Computed values

Q: What does r2SCAN meta-GGA give for α-CTa2 (P-3m1, no. 164)?
A: The B0 is 273 GPa.

Q: What does r2SCAN meta-GGA give for ZrOsInGa4 (P4/mmm)?
A: The B0 is 119 GPa.

Q: What does r2SCAN meta-GGA give for orthorhombic CaGa2Pd (Cmcm, no. 63)?
A: The B0 is 68 GPa.

Task: estimate the r2SCAN meta-GGA result for LiGaSi (F-43m).
Answer: B0 65 GPa

Task: estimate the r2SCAN+rVV10 result for hexagonal AsGaO3 (P6322, no. 182).
Answer: B0 53 GPa

Q: What does r2SCAN meta-GGA give for Si3CON2 (Pmc21)?
A: The B0 is 152 GPa.

Task: estimate the r2SCAN+rVV10 result for TaO2Cl (Cmcm).
Answer: B0 67 GPa

Task: estimate the r2SCAN+rVV10 result for monoclinic Co2Na2Ni5O14 (C2, no. 5).
Answer: B0 89 GPa